{"formula": "a shorted capacitor of wurtzite AlN (0001) between Nb(111) electrodes", "case": "8 cation planes thick, bcc Nb strained to fit the film, abrupt single-domain model, at the interface that the polarization points away from", "xc": "r2SCAN+rVV10", "remark": "not checked against measurements; an electrode reconstructed", "out-of-plane separation Δz between the film's outermost cations and the electrode's terminating plane [Å]": 2.39, "rumpling of the electrode's first atomic plane [Å]": 0.27, "Bader charge summed over the near half of the electrode, per interface area [e/nm²]": 4.87, "average Bader charge of the film's outermost N atoms [e]": -2.23, "furthest extent of the film's nitrogen beyond its last cation layer towards the electrode [Å]": 0.67}
{"formula": "GaN (gallium nitride)", "case": "Ca_{Ga}-Ca_{Ga}, charge -1, spin 1/2, about Cs symmetry, nucleus: N with 4 Ga at 1.93 to 1.96 Å, 2.94 Å from the atom with the most spin, mean of 2 alike", "xc": "HSE06", "smallest-magnitude principal value of the ¹⁴N hyperfine tensor [MHz]": 1.50, "intermediate-magnitude principal value of the ¹⁴N hyperfine tensor [MHz]": 1.52, "A(¹⁴N) principal value (largest in magnitude) [MHz]": 8.41, "core contribution to A_iso(¹⁴N) [MHz]": -2.18}
{"formula": "MoS2 (monolayer)", "case": "one impact of a neutral 50 eV Ar atom, θi = 75° from the normal, impact parameters b1 = 1.74 Å and b2 = 1.81 Å (both top-layer S), Ts = 0 K, at F_max on the projectile", "xc": "r2SCAN+rVV10 on r2SCAN geometries", "remark": "not checked against measurements; one trajectory, not a mean", "system potential energy measured from that of the unperturbed target and the free projectile [eV]": 3.94}
{"formula": "(110)-oriented rock-salt MgO/ZnO superlattice", "case": "3 and 1 cation planes in turn, stress-free, space group Pmmm, pseudocubic axes a ≤ b", "xc": "PBEsol on r2SCAN+rVV10 geometries", "remark": "not checked against measurements", "⟨Z*aa⟩ of O [e]": -2.06, "average Born dynamical charge of O along b [e]": -2.06, "average Born effective charge of O along the c axis [e]": -2.07}
{"formula": "decomposition of CH3CH(CH3)O* into CH3C(CH3)O* and H* over Si/Ti-terminated TiSi2(131) in the C54 phase (lattice constants ordered a < b < c)", "xc": "rev-vdW-DF2", "remark": "this method missed its lab check", "intrinsic activation energy of the surface step, from the adsorbed reactant [eV]": 1.10}
{"formula": "amorphous SiO_x (x = 1.75) in a supercell of composition Si40O70", "case": "reaction Si-Si + H2 → Si-H + H-Si of one molecule with one Si-Si bond, at one 2.33 Å bond picked for a low transition state and as typical, with the attacked Si bonded to 3 O and 1 Si, and the leaving Si to 2 O and 2 Si at angles of 103°, 113° and 114° to the bond", "xc": "PBE0-D3(BJ) on r2SCAN+rVV10 geometries", "remark": "the glass is a bond-switching model", "computed HOMO–LUMO gap at Γ of the initial molecule-free cell [eV]": 6.37, "computed Γ-point band gap of the supercell in the pre-reaction complex [eV]": 6.37, "computed Γ-point band gap of the cell at the transition state [eV]": 6.08, "computed HOMO–LUMO gap of the product cell at Γ [eV]": 7.34}
{"formula": "Al2O3 (amorphous) on Ga2O3(-201) (β phase)", "case": "Al atom (bonded to 4 O at 1.78 to 1.91 Å and 1 Al at 2.75 Å; 1.8 Å from the defect's centre; 4.0 Å into the amorphous Al2O3 from the interface) at an O vacancy (charge 0; 2.6 Å into the amorphous Al2O3 from the interface) in a stack", "xc": "HSE06 ΔSCF", "remark": "atoms' shifts narrowly missed their lab check; one small model of the interface; the glass has partly ordered; the frozen core made Al's shifts 12% off in test molecules", "Al 2p core-level shift relative to the same atom in the defect-free structure [eV]": -0.27}
{"formula": "amorphous InGaZnO_x (In/Ga/Zn molar ratio 1/4/1)", "case": "O atom (bonded to 2 In and 1 Ga; 3.32 Å from the defect) at interstitial H (charge -1; as a hydroxyl; nearest metals Ga at 2.4 Å, Ga at 2.6 Å, Zn at 2.7 Å, Ga at 2.8 Å and In at 3.0 Å)", "xc": "r2SCAN", "remark": "not checked against measurements; a learned potential made the glass; it may ionize in a larger cell; metals trap two of the electrons, and in HSE06 such forms are almost never as stable as charge +1; without the cell's charged background, about 0.2 eV higher per unit of positive charge; with the core hole its sign may differ", "initial-state chemical shift of the O 1s binding energy from its mean in the defect-free film [eV]": -0.55, "O 1s binding energy shift in the initial-state approximation, relative to the same atom without the defect [eV]": -0.78}
{"formula": "interstitial H near the interface of ZrO2/SiO2 on Si(001)", "case": "depth 2.0 Å into a-ZrO2 from the second SiO2–ZrO2 interface (interface 3), q = +1: 1 O neighbours, q = -1: 2 Zr neighbours", "xc": "HISS", "remark": "one site in one model; not converged with the cell's size; its depth differs with its charge; the same calculation in HSE06 missed its lab check", "trap energy ET − EV for the +1/-1 transition, referenced to the Si valence band [eV]": 0.65}
{"formula": "4H-SiC", "sg": "P63mc, no. 186", "case": "Al_{Si}-Si_{C}, ground-state configuration in each charge state", "xc": "HSE06", "remark": "not checked against measurements", "ε(+1/0) − E_VBM at ΔV/V = -1.5% (hydrostatic) [eV]": 0.794, "ε(+1/0) − E_VBM at ΔV/V = +1.5% (hydrostatic) [eV]": 0.701, "CTL (+1/0) referenced to the valence band edge, -2% in-plane biaxial strain on (001) [eV]": 0.572, "CTL (+1/0) referenced to the valence band edge, +2% in-plane biaxial strain on (001) [eV]": 0.733, "thermodynamic transition level ε(+1/0) relative to the valence band maximum, uniaxial stress along [100] giving -1% strain [eV]": 0.660, "thermodynamic transition level ε(+1/0) relative to the valence band maximum, uniaxial stress along [100] giving +1% strain [eV]": 0.726}
{"formula": "Ge", "case": "Sb_{Ge}-O_{i}, at the measured lattice, charge +1, atom: Ge with 1 O at 1.79 Å, 2 Ge at 2.41 to 2.42 Å and 1 Sb at 2.60 Å, 1.8 Å from the defect", "xc": "r2SCAN", "ground-state Bader charge of Ge [e]": 0.58, "Δq_Bader(Ge) relative to the pristine bulk [e]": 0.58}
{"formula": "the third transition state in the aqueous oxidation of the Si-H bond of Si(CH3)3-H (a cluster model of hydrogen-rich SiC or SiCO) by HO2⁻", "case": "3 further explicit waters, etchant at 1 mol/L, multistep oxidation; at this point: H-O forms and O-O breaks", "xc": "B3LYP-D4/C-PCM", "length of the Si–H bond to the leaving group [Å]": 5.137, "imaginary frequency magnitude [cm^-1]": 792}
{"formula": "perovskite CaTiO3 with 1 Ti replaced by Ce in a supercell of 8 formula units", "case": "unstressed, P1 symmetry, axes ordered a ≤ b ≤ c (pseudocubic)", "xc": "LDA", "remark": "not checked against measurements; includes local shifts around the defects", "avg. Ti polar shift ∥ a [Å]": 0.014, "mean Ti polar displacement ⟨ub⟩ [Å]": 0.066, "mean polar off-centring of titanium along the c axis [Å]": 0.007}
{"formula": "Cl/Cu(110) at a coverage of 11.2 atoms/nm²", "case": "recoil ejection of Cu from the surface, Cu kicked along the outward surface normal with 4.862 eV, bonded by 3 Cu-Cu and 3 Cu-Cl bonds, 0.84 Å beneath the topmost atom, 0.72 nm² supercell, T = 0 K, single trajectory", "xc": "r2SCAN molecular dynamics", "ejection angle from the surface normal as the CuCl clears the surface [°]": 29, "lateral KE of the ejected CuCl as it comes clear [eV]": 0.06, "rotational and vibrational kinetic energy of CuCl on leaving the surface [eV]": 0.18, "total kinetic energy of the slab atoms at the moment the CuCl comes clear [eV]": 1.02, "maximum slab-atom displacement d_max as the CuCl clears the surface [Å]": 1.83}
{"formula": "regular As–As bond with a single additional S atom, near the Al2O3/As-terminated In0.5Ga0.5As(001) interface", "case": "1.2 Å below the upper Al2O3/As-terminated In0.5Ga0.5As(001) interface (interface 1), in the In0.5Ga0.5As", "xc": "HISS", "remark": "one site in one model; shallow levels aren't counted; the passivant doesn't stay bonded at the defect; includes a wider rearrangement of the stack", "stable charge state at the VBM of In0.5Ga0.5As [e]": 1, "q(EF = E_CBM), In0.5Ga0.5As [e]": 0.00}
{"formula": "reaction NiCp(NO)(g) + 2 SiH3N(CH3)2(g) → NiSi2(s) + 3/5 CpH(g) + C2H2(g) + 3 HCN(g) + CO(g) + 36/5 H2(g)", "xc": "rev-vdW-DF2", "remark": "this method missed its lab check, putting depositions too far uphill", "electronic energy of reaction [eV]": 6.62, "reaction free energy at 200 °C with each gas at 1 bar [eV]": -0.94, "reaction free energy at 300 °C with each gas at 1 bar [eV]": -2.23, "reaction free energy at 400 °C with each gas at 1 bar [eV]": -3.54}
{"formula": "amorphous indium-gallium oxide (3:1 In:Ga)", "case": "O atom (bonded to 2 In and 1 Ga; 3.73 Å from the defect) at interstitial H (charge +1; as a hydroxyl; nearest metals In at 2.7 Å, In at 2.7 Å, In at 2.8 Å, In at 2.9 Å and In at 3.0 Å)", "xc": "HSE06 on r2SCAN geometries", "remark": "such values missed their lab check; a learned potential made the glass; includes a lasting rearrangement of the glass", "electric quadrupole coupling constant C_Q of the O-17 nucleus [MHz]": 5.30}
{"formula": "reaction Ti(N(CH3)2)3(Cp)* → Ti(N(CH3)2)2(Cp)* + N(CH3)2* on Si-terminated TiSi(210) (axes b < c < a)", "xc": "RPBE//rev-vdW-DF2", "remark": "this method puts whole depositions too far uphill", "ΔE of reaction with adsorbates at infinite separation [eV]": -0.40}
{"formula": "Cl-terminated Si(100)-(2×1) (one Cl per dimer atom)", "case": "C atom (in C4H11O3P; bonded to 2 H and 2 C; C-C 1.52 to 1.53 Å) of reacted BuPO3H2 (bonded to the surface, from which Cl came loose), surface concentration Γ = 0.42 nm⁻²", "xc": "r2SCAN on r2SCAN+rVV10 geometries", "remark": "other products may be lower", "ground-state Bader charge of C [e]": 0.05, "Bader charge of C with the core hole (hole charge included) [e]": -1.05, "increase in the adsorbate's Bader electron population with the core hole (an overestimate of the charge transfer)": 0.09}
{"formula": "amorphous InGaZnO4 with an amorphous Al2O3 overlayer", "case": "O atom (bonded to 1 H at 0.98 Å, 1 Zn at 1.96 Å and 1 Ga at 1.99 Å; bonded to the added H; 1.7 Å into the amorphous InGaZnO4 from the interface) at Cu on Ga's site with added H (charge 0; spin moment 1 μB; 1.5 Å into the amorphous InGaZnO4 from the interface) in a stack", "xc": "HSE06 ΔSCF", "remark": "atoms' shifts narrowly missed their lab check; one small model of the interface; the mean of any spin-split line; includes a wider rearrangement of the stack", "O 1s core-level shift relative to the same atom in the defect-free structure [eV]": 2.20}
{"formula": "MeCpPtMe3 + HBr gas-phase protolysis to Pt(CH3)3Br + MeCpH", "case": "MeCpH: 1-methylcyclopentadiene", "xc": "PW6B95-D3(BJ)//ωB97X-D3(BJ)", "remark": "the same calculation in ωB97M-V missed its lab check on transition metals' reaction enthalpies", "heat of reaction ΔH at 298 K [kJ mol⁻¹]": 25.2}
{"formula": "Pd(111) with a terrace F coverage of 1.0 nm⁻²", "case": "etch step *PdF + *F → PdF2(g) (the Pd is an adatom, and takes F from the terrace), 1.05 nm² slab cell", "xc": "rev-vdW-DF2//r2SCAN+rVV10", "remark": "not checked against measurements; its electronic state is in doubt; the open-shell product is less sure; the saddle may be that of another motion", "effective barrier including desorption, defined as the largest rise from any state to a later state [eV]": 3.06}
{"formula": "gaseous HfCp(OMe)2", "case": "name: (cyclopentadienyl)dimethoxohafnium", "xc": "G0W0@ωB97X-D3(BJ)//ωB97X-D3(BJ)", "remark": "not checked against measurements", "binding energy of occupied level 1, counted from the highest, with levels of like energy grouped [eV]": 5.7, "binding energy of occupied level 2, counted from the highest, with levels of like energy grouped [eV]": 8.9, "binding energy of occupied level 3, counted from the highest, with levels of like energy grouped [eV]": 9.1, "binding energy of occupied level 4, counted from the highest, with levels of like energy grouped [eV]": 10.2, "binding energy of occupied level 5, counted from the highest, with levels of like energy grouped [eV]": 10.5, "binding energy of occupied level 6, counted from the highest, with levels of like energy grouped [eV]": 10.8}
{"formula": "gaseous Si(CH2Ph)F3", "case": "name: (benzyl)trifluorosilane", "xc": "binary-encounter-Bethe (BEB) theory on Hartree-Fock orbitals with an ωB97M-V threshold", "remark": "this method missed its lab check", "peak total electron-impact ionisation cross-section [Å²]": 18.8}
{"formula": "gaseous POBr3", "case": "name: tribromooxophosphorus", "xc": "binary-encounter-Bethe (BEB) theory on G0W0 levels//ωB97X-D3(BJ)", "remark": "not checked against measurements", "Maxwellian-averaged ionization rate coefficient at an electron temperature of 2 eV [m³/s]": 3.3e-16, "Maxwellian-averaged ionization rate coefficient at an electron temperature of 3 eV [m³/s]": 3.1e-15, "Maxwellian-averaged ionization rate coefficient at an electron temperature of 5 eV [m³/s]": 2.2e-14, "Maxwellian-averaged ionization rate coefficient at an electron temperature of 10 eV [m³/s]": 1.2e-13}
{"formula": "beta-Si3N4", "sg": "P63/m, no. 176", "case": "C_{i}, defects of charge -2 at 1×10²⁰ cm⁻³, no scattering by free electrons or holes, mean over crystal directions", "xc": "PBEsol (partly with r2SCAN force constants) + T-matrix and Boltzmann transport", "remark": "the same calculation in r2SCAN missed its lab check on dopants that give free carriers; the defect's scattering is probably a little low; this method makes the pure crystal's conductivity far too high", "lattice thermal conductivity κL at 300 K for a boundary mean free path of 20 nm [W/(m K)]": 16.3, "lattice thermal conductivity κL at 300 K for a boundary mean free path of 100 nm [W/(m K)]": 30.3, "lattice thermal conductivity κL at 300 K for a boundary mean free path of 1000 nm [W/(m K)]": 50.3}
{"formula": "F at the Σ9 (114)[1-10] symmetric tilt grain boundary in fcc Rh", "case": "substituting for Rh, 3.26 solute atoms per nm²", "xc": "PBEsol + Landauer transport", "remark": "the same calculation in r2SCAN missed its lab check on pure metals' clean boundaries; the solute changed the boundary's structure; may not be converged", "solute-induced increase in specific grain boundary resistance [fΩ m²]": 0.087, "resistance-area product [fΩ m²]": 0.505, "mean probability of electron backscattering at the interface [%]": 54.4, "area-normalised Landauer conductance, G/A [×10¹⁵ S/m²]": 1.075}
{"formula": "post-reaction complex of the gas-phase protolysis HfF3I + HI → HfF2I2 + HF", "case": "multiplicity: singlet", "xc": "ωB97M-V//ωB97X-D3(BJ)", "remark": "not checked against measurements", "enthalpy relative to the separated reactants at 298 K [kJ mol⁻¹]": 7.3}
{"formula": "HfZrO4 (hafnium zirconium oxide)", "sg": "Pc, no. 7", "case": "Ta_{Hf}, polar orthorhombic phase, Hf and Zr in alternate (001) planes, charge -1, spin 1, about C1 symmetry, nucleus: Hf with 7 O at 2.05 to 2.27 Å, 3.53 Å from the atom with the most spin", "xc": "HSE06", "remark": "hardly checked against measurements for such a metal; the isotropic part lacks core polarization", "¹⁷⁷Hf principal hyperfine coupling constant (smallest in magnitude) [MHz]": 5.51, "principal component of A(¹⁷⁷Hf) with the second-largest magnitude [MHz]": 5.73, "¹⁷⁷Hf HFC principal value Aii (greatest in magnitude) [MHz]": 6.34}
{"formula": "tetragonal Hf0.5Zr0.5O2 (P42/nmc) with cation sites 6.25% occupied by La and O sites 1.56% vacant for compensation and 1.56% vacant uncompensated", "case": "fully relaxed, single Hf15Zr15La2O62 SQS", "xc": "r2SCAN+rVV10", "remark": "the tetragonal cell is distorted, and is tetragonal only on average", "V per cation [Å^3]": 33.86}
{"formula": "reaction MeCpH* → (MeCp)* + H* on Si-terminated ZrSi2(021) (axes c < a < b)", "case": "MeCpH: 1-methylcyclopentadiene", "xc": "harmonic transition-state theory on optB88-vdW//rev-vdW-DF2", "remark": "the same calculation in rev-vdW-DF2 missed its lab check on barriers", "decadic logarithm of the forward rate coefficient in s⁻¹ at 200 °C": 7.0, "decadic logarithm of the forward rate coefficient in s⁻¹ at 300 °C": 8.2, "decadic logarithm of the forward rate coefficient in s⁻¹ at 400 °C": 9.1, "log10 of the reverse reaction rate per site in s⁻¹ at unit coverages and 300 °C": 4.8, "log10 of the reactive sticking coefficient at 300 °C": 0.0}
{"formula": "reaction [CH3][N]1[SiH]2[N]([CH3])[C]12[CH3]* → cyclo[C(CH3)(NCH3)N(CH3)SiH]* on Ni/Si-terminated NiSi(010) (axes b < a < c)", "xc": "harmonic transition-state theory on r2SCAN+rVV10//rev-vdW-DF2", "remark": "the same calculation in rev-vdW-DF2 missed its lab check on barriers; it probably has a faster way to split; further bonds break past the saddle", "300 °C reverse rate constant, log10(k/s⁻¹)": 12.8, "log10 of the reactive sticking coefficient at 300 °C": 0.0}